Calculated properties

| Formula | Method | Remark | Work of separation (WoS) [J/m2] |
|---|---|---|---|
| silver(111)/cubic hafnium oxide (110), coincidence cell 2 | r²SCAN+rVV10 | this method failed a lab check: work of separation | 0.989 |